Simulation summary

A defect pair of a Sc-site vacancy and a H interstitial in bixbyite Sc2O3 was studied in PBE0, where its metastable transition level above valence band (0/-1) equals 1.88 eV and its metastable transition level above valence band (-1/-2) equals 1.87 eV.
Sc5Ge2Te2 (100) (Cmce) (terminated by Te over 2 Sc) was studied in r²SCAN, where its outer atoms move out from slab middle (Te) equals 0.07 Å.
Vacancy-assisted diffusion of substitutional In on Be sites in wurtzite BeO (charge state -1) was studied in HSE06, where its migration barrier (within the (0 0 1) plane) equals 2.12 eV.
An O interstitial in scheelite-type VScO4 (I41/a) was studied in HSE06, where its transition level above valence band (+2/+1) equals 1.01 eV, its transition level below conduction band (+2/+1) equals 2.96 eV, its transition level above valence band (+1/0) equals 1.23 eV, its transition level below conduction band (+1/0) equals 2.75 eV, its transition level above valence band (0/-2) equals 2.79 eV and its transition level below conduction band (0/-2) equals 1.19 eV.
Within r²SCAN, the (0001) surface of Ti3Ru4Zn (R-3m) (ending in Ru over Ti) is found to have a work function of 3.99 eV.
Within r2SCAN with HSE06 band edges, P on the Cr site in scheelite-type CrSrO4 (in the growth limit that most favours this defect) (remark: further charges may be stable) is found to have a formation energy with Fermi level in mid gap of 1.31 eV.
Dilute B on the Ge site in Ag2CaGe2 (I4/mmm) was studied in r²SCAN (remark: with a chemical potential of -0.09 eV for the replaced atom), where its heat of solution from its element equals 1.54 eV.
A S interstitial in ordered SrSe0.75S0.25 (R-3m) was studied in r2SCAN+rVV10 with HSE06 band edges (remark: further charges may be stable), where its transition level above valence band (0/-2) equals 2.72 eV and its transition level below conduction band (0/-2) equals 0.37 eV.
The (10-11) surface of Zn2GaCr3Te8 (R-3m) (ending in Cr over Zn) was studied in r2SCAN+rVV10, where its work function equals 3.86 eV.
Within r2SCAN with HSE06 band edges, N on the O site in W2BaTeO9 (P21) (Wyck. 2a, frac. coords. 0.21 0.68 0.06) is found to have an emission width at 300 K (electron capture at charge 0) of 0.67 eV.
Si on the As site in Hg2AsO4F (C2/c) (equilibrated with the crystal's decomposition phases) was studied in r2SCAN with HSE06 band edges (remark: further charges may be stable), where its formation energy with Fermi level at valence band top (charge 0) equals 2.60 eV and its formation energy with Fermi level at valence band top (charge -1) equals 3.34 eV.
Within r2SCAN+rVV10, the (210) surface of In3AlAs4 (P-43m) (ending in half a plane of In over As) is found to have a surface energy of 1.01 J/m².
The (010) surface of Zr(AsO4)F (C2/m) (ending in O over ZrAsO2F) was studied in r²SCAN, where its surface energy equals 0.53 J/m².
Within r2SCAN with HSE06 band edges, Mo on the Ga site in GaAs is found to have a transition level above valence band (+1/0) of 0.86 eV, a transition level below conduction band (+1/0) of 0.49 eV, a transition level above valence band (0/-1) of 1.11 eV and a transition level below conduction band (0/-1) of 0.24 eV. As measured, GaAs (F-43m) has a defect level below the conduction band of 0.806 eV (for Mo, acceptor, substitutional, Ga site uncertain, luminescence).
Within r²SCAN, BeZn2MgO4 (101) (I-42m) (terminated by half a layer of Be over O, from the bulk band edges) is found to have an ionization energy of 6.54 eV.
Within r²SCAN, Ga7BN8 (021) (Cm) (terminated by Ga3BN4 over Ga4N3, from the bulk band edges) is found to have an ionization energy of 6.13 eV.